Simulation summary

V₂AuS₄ in Imm2
functional: r2SCAN+rVV10
calculated E_gap: 0.00 eV

Zr₂Ti₄NbN₇ in Immm, Mn_Ti center (site 1 of 2), with 12.5% manganese
functional: r2SCAN
lattice parameter along the a axis: 3.092 Å
lattice constant b: 4.386 Å
c-axis lattice parameter: 21.69 Å
mean distance between the dopant and its 6 nearest neighbours: 2.213 Å
relative change in volume per atom: 0.643 %